DFT results

a-InGaZnO4 (cooling rate 3 K/ps), In atom (bonded to 5 O; to 6 O without the defect; 1.96 Å from the defect) at an O vacancy holding one H (charge -1; as H on metal; the missing O was bonded to 3 In; nearest metals In at 1.9 Å, In at 1.9 Å, In at 2.0 Å, Zn at 2.9 Å and Ga at 3.5 Å) by r2SCAN (remark: such values missed their lab check, which had only other elements; a learned potential made the glass; metals trap two of the electrons, and in HSE06 such forms are almost never as stable as charge +1; includes a lasting rearrangement of the glass) -> C_Q(¹¹⁵In) -141 MHz, quadrupolar asymmetry parameter ηQ 0.81